PBEsol run on MoV3Si2 (space group Fmm2, #42) (remark: without LO-TO splitting) finished: maximum zone-center phonon frequency (no LO-TO splitting) = 515 cm^-1
PET-OMAD-S (machine-learned potential) run on SnCdAsSb (space group I212121, #24) (remark: without LO-TO splitting) finished: maximum zone-center phonon frequency (no LO-TO splitting) = 204 cm^-1